First-principles data

Task: estimate the binary-encounter-Bethe (BEB) theory on Hartree-Fock orbitals with an ωB97M-V threshold result for gaseous MoCl2I (name: dichloroiodomolybdenum) (remark: not checked against measurements; Hartree-Fock's electronic state may differ from DFT's).
Answer: total electron-impact ionization cross section at 10 eV 0.102 Å², total electron-impact ionization cross section at 12 eV 0.637 Å², total electron-impact ionization cross section at 15 eV 2.60 Å², total electron-impact ionization cross section at 20 eV 6.51 Å², total electron-impact ionization cross section at 30 eV 11.2 Å² and total electron-impact ionization cross section at 50 eV 14.5 Å²

Task: estimate the LDA result for wurtzite-type Al₀.₇₅Sc₀.₂₅N substituted with magnesium on 12.5% of the cation sites and compensating nitrogen vacancies on 4.17% of the nitrogen sites (stress-free, one quasi-random Al30Sc12Mg6N46 cell) (remark: the same calculation in r2SCAN+rVV10 missed its lab check).
Answer: electromechanical coupling kt² 27.2 %

Q: What does transition-state theory on rev-vdW-DF2//r2SCAN+rVV10 give for the reaction [CHO2]* + HfCp(NMe2)3 → NMe2* + [CHO2]Hf(C5H5)(NMe2)2* (HfCp(NMe2)3 = (cyclopentadienyl)tris(dimethylamido)hafnium) at a full inhibitor layer of HCOOH (bound by HCOOH + OH* → CHO2* + H2O; 6.7 per nm²), less one molecule per cell, on amorphous HfO2 with 6.7 OH per nm² (1.19 nm² cell, gas at 10 Pa) (remark: not checked against measurements; from a constrained structure, not a true saddle; one patch of a glass that a learned potential made; the product can fall back, so it assumes a further step that takes 1 s; the top may be a constrained point on the way into the layer; with estimated vibrations)?
A: The log10 of the net rate per site in s⁻¹, ignoring competing reactions (150 °C) is -8.0, the log10 of the net rate per site in s⁻¹, ignoring competing reactions (250 °C) is -10.4 and the log10 of the net rate per site in s⁻¹, ignoring competing reactions (350 °C) is -11.9.

Q: What does r2SCAN+rVV10 give for the etch step *NbOF + *F → NbOF2(g) (the Nb is an adatom, and takes F from the terrace) on Nb(110) with a terrace F density of 7.3 per nm² (1.23 nm² cell) (remark: the open-shell product is less sure)?
A: The zero-point correction to the reaction energy (to the separated products) is -0.05 eV.